Computed values

r2SCAN predicts that Ca4PtGa3 (Pmm2) has a temperature coefficient of resistance (TCR) at room temperature of 0.35 % per K, a ρ(77 K) of 8.9 micro-ohm cm, a lowest 8 nm nanowire resistivity among the three axes at room temperature of 39 micro-ohm cm, a current-weighted electron mean free path at room temperature of 5.1 nm, a Drude momentum relaxation time at room temperature of 9.2 fs and a κel at room temperature from the Wiedemann–Franz relation of 16 W/mK.
r2SCAN gives Rb (Im-3m) a temperature coefficient of resistance (TCR) at room temperature of 0.33 % per K, a ρ(77 K) of 1.2 micro-ohm cm, a lowest 8 nm nanowire resistivity among the three axes at room temperature of 37 micro-ohm cm, a current-weighted electron mean free path at room temperature of 54 nm, a Drude momentum relaxation time at room temperature of 68 fs and a κel at room temperature from the Wiedemann–Franz relation of 150 W/mK.
r2SCAN predicts that GaPtZr (P6̄2c) has a temperature coefficient of resistance (TCR) at room temperature of 0.35 % per K, a ρ(77 K) of 34 micro-ohm cm, a lowest 8 nm nanowire resistivity among the three axes at room temperature of 90 micro-ohm cm, a current-weighted electron mean free path at room temperature of 2.3 nm, a Drude momentum relaxation time at room temperature of 7.7 fs and a κel at room temperature from the Wiedemann–Franz relation of 4.1 W/mK.
r2SCAN predicts that NaCl-type PTh has a temperature coefficient of resistance (TCR) at room temperature of 0.36 % per K, a ρ(77 K) of 2.3 micro-ohm cm, a lowest 8 nm nanowire resistivity among the three axes at room temperature of 24 micro-ohm cm, a current-weighted electron mean free path at room temperature of 8.6 nm, a Drude momentum relaxation time at room temperature of 11 fs and a κel at room temperature from the Wiedemann–Franz relation of 52 W/mK.
r2SCAN gives Ga₄Sr (I4/mmm) a temperature coefficient of resistance (TCR) at room temperature of 0.35 % per K, a ρ(77 K) of 3.6 micro-ohm cm, a lowest 8 nm nanowire resistivity among the three axes at room temperature of 38 micro-ohm cm, a current-weighted electron mean free path at room temperature of 13 nm, a Drude momentum relaxation time at room temperature of 12 fs and a κel at room temperature from the Wiedemann–Franz relation of 39 W/mK.
r2SCAN predicts that NdIrGe (Pnma) has a temperature coefficient of resistance (TCR) at room temperature of 0.35 % per K, a ρ(77 K) of 11 micro-ohm cm, a lowest 8 nm nanowire resistivity among the three axes at room temperature of 56 micro-ohm cm, a current-weighted electron mean free path at room temperature of 3.3 nm, a Drude momentum relaxation time at room temperature of 6.4 fs and a κel at room temperature from the Wiedemann–Franz relation of 13 W/mK.
r2SCAN gives Er₃Ga₂Ni₆ (Im3̄m) a temperature coefficient of resistance (TCR) at room temperature of 0.36 % per K, a ρ(77 K) of 15 micro-ohm cm, a lowest 8 nm nanowire resistivity among the three axes at room temperature of 130 micro-ohm cm, a current-weighted electron mean free path at room temperature of 3.9 nm, a Drude momentum relaxation time at room temperature of 11 fs and a κel at room temperature from the Wiedemann–Franz relation of 8.3 W/mK.
PBEsol + SOC gives Hf4GaGe (I422) a temperature coefficient of resistance (TCR) at room temperature of 0.35 % per K, a ρ(77 K) of 5.9 micro-ohm cm, a lowest 8 nm nanowire resistivity among the three axes at room temperature of 31 micro-ohm cm, a current-weighted electron mean free path at room temperature of 5.0 nm, a Drude momentum relaxation time at room temperature of 12 fs and a κel at room temperature from the Wiedemann–Franz relation of 22 W/mK.
r2SCAN predicts that CuNiSb₂ (P3̄m1) has a temperature coefficient of resistance (TCR) at room temperature of 0.35 % per K, a ρ(77 K) of 1.7 micro-ohm cm, a lowest 8 nm nanowire resistivity among the three axes at room temperature of 20 micro-ohm cm, a current-weighted electron mean free path at room temperature of 14 nm, a Drude momentum relaxation time at room temperature of 14 fs and a κel at room temperature from the Wiedemann–Franz relation of 80 W/mK.
r2SCAN gives CaPtSi (P2₁3) a temperature coefficient of resistance (TCR) at room temperature of 0.37 % per K, a ρ(77 K) of 4.4 micro-ohm cm, a lowest 8 nm nanowire resistivity among the three axes at room temperature of 58 micro-ohm cm, a current-weighted electron mean free path at room temperature of 14 nm, a Drude momentum relaxation time at room temperature of 22 fs and a κel at room temperature from the Wiedemann–Franz relation of 27 W/mK.
r2SCAN predicts that CNY₄ (Imma) has a temperature coefficient of resistance (TCR) at room temperature of 0.40 % per K, a ρ(77 K) of 6.4 micro-ohm cm, a lowest 8 nm nanowire resistivity among the three axes at room temperature of 76 micro-ohm cm, a current-weighted electron mean free path at room temperature of 4.5 nm, a Drude momentum relaxation time at room temperature of 14 fs and a κel at room temperature from the Wiedemann–Franz relation of 14 W/mK.
PBEsol gives Rh₃Si₄ (Pnma) a temperature coefficient of resistance (TCR) at room temperature of 0.38 % per K, a ρ(77 K) of 4.3 micro-ohm cm, a lowest 8 nm nanowire resistivity among the three axes at room temperature of 24 micro-ohm cm, a current-weighted electron mean free path at room temperature of 11 nm, a Drude momentum relaxation time at room temperature of 17 fs and a κel at room temperature from the Wiedemann–Franz relation of 25 W/mK.